DFT results

Compound & Space group & Theory & Remark & Electron effective mass [m0] \\
\hline
Zn$_5$CdS$_4$Te$_2$ & Cm & PBEsol & - & 0.12 \\
InGaAl4N6 & Cm & r²SCAN & - & 0.27 \\
Ge$_2$Y$_2$S$_5$ & P$\bar{3}$m1 & LDA & - & 0.30 \\
LiZrIrPb & F-43m & HSE06 & - & 4.33 \\
Cs$_2$Rb$_2$IBr$_3$ & Cm & r²SCAN & - & 0.39 \\
Pb3Sn2SeTe4 & I4mm & r²SCAN & - & 0.49 \\
MgHgSi$_2$As$_4$ & I$\bar{4}$ & AM05 & - & 0.07 \\
Ba$_6$ZrSe$_8$ & Fm$\bar{3}$m & r²SCAN & - & 0.66 \\
Na$_2$ScO$_6$Br & R$\bar{3}$ & r²SCAN & doubtful: two programs disagree under PBEsol & 0.81 \\
InGa$_4$P$_3$As$_2$ & R3m & MGGAC & - & 0.23 \\
Fr$_2$Rb$_3$KH$_6$ & Cm & PBEsol & doubtful & 0.41 \\
Al$_3$B$_3$P$_4$As$_2$ & P3m1 & r2SCAN-L & - & 0.45 \\
SnSi$_7$C$_8$ & R3m & GFN1-xTB (tight binding) & - & 0.82 \\
CsLiCdTe2 & I-4m2 & PBEsol & - & 0.16 \\
GaAlS$_3$ & Cmc2$_1$ & r2SCAN+D3(BJ) & - & 0.46 \\
Rb$_5$CuSbAs & R3m & r2SCAN+D3(BJ)+SOC & - & 0.22 \\
CsKSe & P4/nmm & PBEsol & - & 0.27 \\
Li3PO4 & I-42m & GAM & - & 0.61 \\
FeInF$_6$ & R$\bar{3}$ & r2SCAN+rVV10 & not the ground state & 4.50 \\
Cs$_2$LiIrBr$_6$ & P$\bar{3}$m1 & TM & - & 1.10 \\
SnZrSe4 & I-4 & TASK & - & 0.66 \\
InSi3C3N & Pm & mBJ & - & 0.48 \\
BeCd3Se4 & I-42m & mBJ & - & 0.20 \\
Cu2InBSe4 & I-4 & SG4 & - & 0.08 \\
Cs2Pb2I2Cl3Br & Amm2 & r²SCAN & - & 0.21 \\
BaMgS2 & Cmcm & r²SCAN & - & 0.49 \\
AlPS$_2$Se$_2$ & P1 & LDA & - & 0.59 \\
KRbZnSe$_2$ & Ima2 & r²SCAN & - & 0.26 \\
K$_2$AuCuTe$_2$ & C2/m & r²SCAN & - & 0.35 \\
Ba$_2$PbS$_3$ & P$\bar{3}$m1 & r²SCAN & - & 0.40 \\
InGaYP3 & P63mc & r²SCAN & - & 0.12 \\
Al$_5$Sb$_2$As$_3$ & Cm & HSE06 & - & 0.33 \\